With harmonic transition-state theory on RPBE//rev-vdW-DF2, we obtain for the reaction CH3CH2OH* → CH3CH2O* + H* on Ru(0001) precovered with 1.9 chd per nm² (1.59 nm² cell, chd: 1,3-cyclohexadiene) a log10 of the backward rate constant in s⁻¹ (300 °C, per site at unit coverages) of 2.9.
With harmonic transition-state theory on rev-vdW-DF2, we obtain for O3* decomposition to O2* + O* over Ir(111) in the presence of coadsorbed ethylcyclopentadienyl (EtCp) at 1.2 nm⁻² (1.61 nm² cell) (remark: this method missed its lab check on clean surfaces' barriers; no saddle, as the path falls straight to the products) a log10 of the backward rate constant in s⁻¹ (300 °C, per site at unit coverages) of -5.1 and a log10 of the reaction probability per collision from the gas (300 °C, if the layer doesn't block it) of 0.0.
Calculations on the surface reaction CH3CH2I_ads → CH2CH2I_ads + H_ads on Mo(110) with 10.7 × 10¹⁴ cm⁻² of preadsorbed O (1.12 nm² cell) with harmonic transition-state theory on RPBE//rev-vdW-DF2 (remark: the layer rearranges into a higher form than its reference, and a lower one may exist; the layer rearranges into a lower form than its reference; the layer has a lower arrangement that the search missed; the barrier may be too high, as the path starts above the reactants' lowest state; further bonds break past the saddle) yield a log10 of the backward rate constant in s⁻¹ (300 °C, per site at unit coverages) of 6.4.